First-principles data

alpha-AlF3 (R-3c) | DFT-LDA | computed widest gap in the density of states around E_F: 7.531 eV | computed occupied-unoccupied gap: 7.531 eV [experimental value: band gap 11.0 eV (approximate value)]
ordered Ge0.75Si0.25O2 (P2, No. 3), point defect Bi_Ge (site 1 of 3), 1 in 6 | r²SCAN (remark: doubtful: the moment doesn't fit the electron count, so bands are partly filled on this k-mesh) | computed widest gap in the density of states around E_F: 1.293 eV | computed occupied-unoccupied gap: 0.000 eV
NbCoPb intermetallic (F-43m, No. 216) | GGA-PBE | computed widest gap in the density of states around E_F: 0.976 eV | computed occupied-unoccupied gap: 0.976 eV
ordered Sc0.25Ga0.5Al0.25N (P-42m, No. 111) | GGA-PBE | computed widest gap in the density of states around E_F: 2.396 eV | computed occupied-unoccupied gap: 2.396 eV
ordered Mg0.5Zn0.5Sn0.5Ge0.5O3 (R3, No. 146), point defect Ag_Mg, 1 in 4 | PW91 | computed widest gap in the density of states around E_F: 1.130 eV | computed occupied-unoccupied gap: 0.000 eV
rutile TiO2 (P42/mnm) | GLLB-SC | computed widest gap in the density of states around E_F: 3.786 eV | computed occupied-unoccupied gap: 3.786 eV [experimental value: band gap 3.0 eV (rutile)]
GaAl6P5As2 (R3m), neutral Al vacancy (site 3 of 6), 42-atom cell | r2SCAN+D4 (remark: doubtful: the moment doesn't fit the electron count, so bands are partly filled on this k-mesh) | computed widest gap in the density of states around E_F: 1.054 eV | computed occupied-unoccupied gap: 0.000 eV
Co2AlO4 (Imma), Zn substituting for Co (4-fold site), 1 in 8 | GGA-PBEsol | computed widest gap in the density of states around E_F: 0.242 eV | computed occupied-unoccupied gap: 0.242 eV
3C-SiC (F-43m, No. 216), point defect P_C, 12.5% P | GFN1-xTB (tight binding) | computed widest gap in the density of states around E_F: 0.584 eV | computed occupied-unoccupied gap: 0.000 eV [experimental value: undoped SiC (3C, F-43m): band gap 2.39 eV (298 K)]
HfSi7C8 (Pm), neutral Si-on-C antisite (site 2 of 8), 32-atom cell | rVV10 | computed widest gap in the density of states around E_F: 0.720 eV | computed occupied-unoccupied gap: 0.720 eV
InScZnO4 (indium scandium zinc oxide) (R3m, No. 160) | DFT-LDA | computed widest gap in the density of states around E_F: 1.743 eV | computed occupied-unoccupied gap: 1.743 eV
Y3InN4 (yttrium indium nitride) (R-3m, No. 166), under +1.2% of biaxial strain in the (0001) plane ({111} on the underlying cubic axes) | r2SCAN+D3(BJ)-ATM | computed widest gap in the density of states around E_F: 1.343 eV | computed occupied-unoccupied gap: 1.343 eV
Hf3ZrO8 (Pmm2), F substituting for O (site 2 of 6), 1 in 16 | AM05 | computed widest gap in the density of states around E_F: 4.236 eV | computed occupied-unoccupied gap: 0.000 eV
Li2TaNbO6 (R3), Mo substituting for Ta, 1 in 4 | HSE | computed widest gap in the density of states around E_F: 3.158 eV | computed occupied-unoccupied gap: 0.000 eV
ordered Hf0.25Zr0.25Ti0.5O2 (Cm, No. 8), vanadium-on-Ti substitution (site 1 of 2), 1 in 6 | HSE (remark: doubtful) | computed widest gap in the density of states around E_F: 3.018 eV
ordered Cd0.5Zn0.5S (P3m1, No. 156) | HSEsol | computed widest gap in the density of states around E_F: 2.342 eV | computed occupied-unoccupied gap: 2.342 eV